1. Li$_2$InBS$_4$ (I$\bar{4}$): r2SCAN formation energy -1.02 eV per atom